A 2D form of BiSb3Se4Te2 (space group Cm) (1L) was studied in r2SCAN+D3(BJ)-ATM, where its calculated minimum direct band gap equals 1.236 eV.
Within PET-OMAD-S (machine-learned potential), Zn2CdHgAs8 (space group C222) is found to have a highest Γ-point phonon frequency of the simulation cell of 251.0 cm⁻¹ and a mixing energy relative to ZnCdAs4 and ZnHgAs4 in the F222 structure of 0.313 meV/atom.
A neutral missing tellurium atom (site 2 of 2) in In4BiTe3 (space group I4/mmm) (32 atoms per supercell) was studied in PBEsol, where its DOS near EF (about ±0.4 eV) equals 0.378 states/eV per atom.
Within r²SCAN, a (001) slab of Y3AlSe2 (film thickness ~13 Å, plane indexed on the ordered lattice) is found to have a DOS near EF (about ±0.2 eV) of 0.190 states/eV per atom.
Within r²SCAN, the ZrNbMn2(110) surface (space group Fm-3m) (slab thickness = 8.7 Å) is found to have a surface formation energy of 1.45 J/m^2.
Lutetium at the yttrium position in YZnGa2 (space group P4/mmm) (1/8 substitution) was studied in HSE06, where its DOS near EF (about ±0.4 eV) equals 0.280 states/eV per atom.
Within r2SCAN+SOC, Ba2YPdO6 (space group Fm-3m) (remark: doubtful: the average over energy may be far from the value at the Fermi level itself, and can even change the other way) is found to have a DOS near EF (about ±0.4 eV) of 0.766 states/eV per atom.
Within rev-vdW-DF2, Se substituting for O in Cs3PtO4 (space group I4/mmm) (1 in 16) is found to have a DOS near EF (about ±0.4 eV) of 0.974 states/eV per atom.
Fe3Co3Pt2 (space group Fmmm) was studied in PBEsol, where its DOS near EF (about ±0.4 eV) equals 1.080 states/eV per atom, its spin polarization P close to the Fermi level equals -31.42 %, its Voigt–Reuss–Hill shear modulus equals 102.6 GPa, its aggregate Young's modulus Y (VRH) equals 264.1 GPa, its maximum local spin moment equals 2.711 μB and its Poisson's ratio (Voigt–Reuss–Hill average) equals 0.287.
Pb4SSe2Te (space group P4/mmm) was studied in optPBE-vdW (remark: doubtful: the gap is so narrow that the bands may be inverted), where its direction-averaged hole mass mh (harmonic mean) equals 0.142 m_e.
Palladium at the copper position in GeCu2O4 (space group Fddd) (1/8 substitution) was studied in PBEsol (remark: doubtful), where its calculated widest DOS gap near the Fermi level EF equals 0.407 eV.
Within HSE06, the (11-20) surface of Mg2Sc2Pt3 (space group R-3m) (9.1 Å film) is found to have a calculated energy band gap of 0.00 eV.
Within sX-LDA, the (001) surface plane of ZrF4 (zirconium(IV) fluoride) (space group P2_1/c) (slab thickness = 15.3 Å) is found to have an IP of 12.43 eV.
Within r²SCAN, Ca10N4Se3S (space group P1) is found to have a mixing energy relative to Ca5N2Se2 and Ca5N2S2 in the C2/m structure of 1.245 meV/atom.
Within rev-vdW-DF2, the half-Heusler ZrIrAs(110) surface (slab thickness = 17.2 Å) is found to have an electron work function of 4.14 eV.
the Fr2HgF2Cl2(100) surface (space group I4/mmm) (slab thickness = 5.0 Å) was studied in PBEsol, where its calculated energy band gap equals 2.92 eV.